First-principles data

At the DFT-PBEsol level, a sheet of WMoSe4 shows a VBM depth below vacuum of 5.3 eV.
According to DFT-HSE06, a 2D sheet of HfSnS₂Se₂ (both in-plane lattice constants changed by +6%) has a VBM depth below vacuum of 6.8 eV.
At the RPBE level, a 2D sheet of LiBiCl₄ shows a VBM depth below vacuum of 7.7 eV.
At the DFT-HSE06 level, a 2D sheet of WMoS₄ (both in-plane lattice constants changed by -0.75%) shows a VBM depth below vacuum of 6.2 eV.
According to RPBE, a 2D sheet of gallium monosulfide (GaS) has a VBM depth below vacuum of 6.0 eV.
At the DFT-PBEsol level, a 2D sheet of NbWReS₆ shows a VBM depth below vacuum of 5.8 eV.
According to PBE0@PBE, a 2D sheet of Bi₄S₃Se₃ has a VBM depth below vacuum of 6.9 eV.
At the DFT-PBEsol level, a sheet of SnNiBr4 shows a VBM depth below vacuum of 5.7 eV.